Calculations on alpha-zinc dichloride(111) with r²SCAN yield a surface energy of 0.27 J/m2. With r2SCAN+rVV10, we obtain for kesterite Ag₂ZnSnTe₄ a bulk modulus of 47 GPa.